Computed values

PBE run on yttrium scandium aluminum nitride YSc₂AlN₄ in C2/m, (0 1 0) surface, t_film = 4.8 Å finished: ionisation energy = 3.42 eV